Calculated properties

We ran HSE06 hybrid DFT on LuSH in P63/mmc, No. 194 and found that its calculated minimum direct energy gap is 2.808 eV.
We ran DD-RSH-CAM on AlAsO4 in I41/amd and found that its calculated minimum direct energy gap is 6.927 eV.
When InAl4BP6 in P3m1 is calculated with GFN1-xTB (tight binding), the bulk elastic modulus is 77 GPa.
We ran r2SCAN meta-GGA on NiTe2 in Pnnm and found that its cell parameter a is 5.358 angstrom, its b-axis length is 6.491 angstrom, its c-axis length is 3.928 angstrom, its crystal density is 7.632 g cm⁻³ and its average nearest-neighbor distance ⟨d_NN⟩ is 2.612 angstrom. When NiTe2 (melonite, P-3m1) is measured, the density is 7.35 g/cm³ (average value).